[r²SCAN] Mg16OTe8S7 (I-4), (101) surface (remark: may be polar): surface energy = 0.70 J/m²